Calculated properties

1. Pd5Se8 (I-4m2), neutral Se vacancy (3-fold site), 26-atom cell: r2SCAN meta-GGA density of states within about 0.4 eV of the Fermi level 0.422 states/eV per atom